{"compound": "a Si vacancy near the interface of nitrided SiO2 on the polar faces of 4H-SiC", "system": "1.3 Å into the 4H-SiC from interface 2, the C face, (000-1), of 4H-SiC against nitrided SiO2, at a site bonded to 2 C + 2 N", "method": "r²SCAN", "remark": "one site in one model; shallow levels aren't counted; the defect moves or rebonds away from this site; includes a wider rearrangement of the stack", "stable charge with the Fermi level at the VBM of 4H-SiC [e]": 2, "stable charge with the Fermi level at the CBM of 4H-SiC [e]": -2}